Formula & Symmetry & Theory & Net moment [μB per atom] \\
\hline
Cd1 Cl5 Cs2 K1 & Ima2 & r²SCAN+rVV10 & 0.0 \\
GdAuSi & P63/mmc & DFT-r2SCAN & 2.4 \\